DFT results

Crystal  Symmetry  Case  Method  Remark  Result
HMnCl3  -  sheet  LDA  -  valence band maximum below the vacuum level 6.18 eV
Hf2SnS2Se4  No. 156  arsenic-for-selenium substitution (site 2 of 4), substituted fraction x = 1/16  DSH  -  calculated maximum gap around the Fermi energy 0.561 eV; calculated ε(lowest unoccupied) − ε(highest occupied) 0.000 eV
indium tantalate (InTaO4)  No. 65  (100) facet, 6.8 Å thick film  HSE06  -  electron affinity 5.28 eV
Yb4Rh7Sb6  Im-3m  In substituting for Sb, 1 in 24  r2SCAN  doubtful: two programs disagree under PBEsol  electronic density of states near the Fermi level (within about 0.4 eV) 3.655 states/eV per atom
Ta4V3  C2/m  -  PBEsol  -  electronic density of states near the Fermi level (within about 0.4 eV) 1.498 states/eV per atom
L21 ScCu2Al  -  (110) facet, 6.5 Å thick film  SOGGA  -  workfunction 3.94 eV
SrAg2Zn2  No. 129  (100) facet, 4.5 Å thick film  BEEF-vdW  doubtful  electronic density of states near the Fermi level (within about 0.2 eV) 0.439 states/eV per atom
Nb3Ru  P4/mmm  Mo substituting for Nb (next to 8 Nb), 1 in 24  r2SCAN+D3(BJ)  -  electronic density of states near the Fermi level (within about 0.4 eV) 0.558 states/eV per atom